Q: What does DFT-r2SCAN give for Mn6ZnGeN2 (P4/mmm)?
A: The fractional change in magnetic moment per fractional change in volume is 0.77 and the K is 109 GPa.

Task: estimate the DFT-r2SCAN result for SrCo2GeN (Cmcm).
Answer: fractional change in magnetic moment per fractional change in volume 2.05 and K 108 GPa

Q: What does DFT-r2SCAN give for Rb4PaO5 (I4)?
A: The fractional change in magnetic moment per fractional change in volume is 0.03 and the K is 23.6 GPa.

Q: What does r²SCAN+U give for Sr2YCoO6 (I4/mmm)?
A: The fractional change in magnetic moment per fractional change in volume is 1.17 and the K is 146 GPa.